Calculated properties

| crystal | symmetry | theory | enthalpy of formation [eV/atom] | experiment |
|---|---|---|---|---|
| CaO4Sr3 | Cmmm | DFT-r2SCAN | -3.01 | - |
| Li2S4SiSn | I-42m | r²SCAN+rVV10 | -1.01 | - |
| AlMn2Pd4Sn | R-3m | DFT-r2SCAN | -0.62 | - |
| Mo2C | P-31m | r²SCAN+rVV10 | -0.13 | Mo2C (phase not stated): formation enthalpy -10.9 kcal/mol (298 K) |